formula  symmetry  case  theory  remark  result  measured
MoBr3  C2/m  at the lattice parameters of MoCl3  r2SCAN+rVV10  -  magnetic moment 0.00 μ_B/atom  -
HfNi2Cu3  Cmmm  -  r2SCAN meta-GGA  -  theoretical E_gap 0.00 eV  -
MgGa2Se4  P-42m  -  GGA-PBEsol  -  G_Hill 19.61 GPa; polycrystalline Young's modulus (Hill) 50.66 GPa; second-order elastic constant C11 62.75 GPa; second-order elastic constant C12 45.18 GPa; second-order elastic constant C13 26.82 GPa  -
AgZnBiO4  I-4  -  r2SCAN meta-GGA  -  volume 16.4 Å³/atom  -
Pt2Cu5Ni  I4/mmm  +1% biaxial strain in the (100) plane  GGA-PBEsol  doubtful: the average over energy may be far from the value at the Fermi level itself, and can even change the other way  average DOS within approximately ±0.2 eV of the Fermi level 0.772 states/eV per atom  -
CdRuF6  R-3  -  r2SCAN meta-GGA  doubtful: the run may have ended in a false, metastable or unconverged electronic or spin state  lowest ω_opt(Γ) (< 0 if imaginary) -988.1 cm^-1  -
InGaZnO4  R3m  -  GGA-PBEsol  doubtful  mean electronic dielectric constant ε∞ 4.626; static refractive index n(0) averaged over directions 2.151  InGaZnO4 (phase not stated): electronic permittivity = 3.6
La2NiC2  I4/mmm  -  HSE06 hybrid DFT  -  bulk modulus B0 97 GPa  -
ilmenite-type ZnGeO3  -  -  HSE06 hybrid DFT  -  theoretical E_gap 4.42 eV  -
Rb4ZnSb2  R-3m  on the lattice of K4ZnSb2  HSE06 hybrid DFT  -  theoretical minimum direct energy gap 1.670 eV  -
Mn  R-3m  +2% biaxial strain in the (0001) plane, other dimensions held  HSE06 hybrid DFT  -  average DOS within approximately ±0.2 eV of the Fermi level 0.755 states/eV per atom; mean Fermi velocity ⟨vF⟩ 3.660 10⁵ m/s; strain energy 19.24 meV atom⁻¹; avg. in-plane stress (+ = tension) 14.24 GPa  -
WC-type ZrSe  P-6m2  -  GGA-PBEsol  -  volume 19.4 Å³/atom  -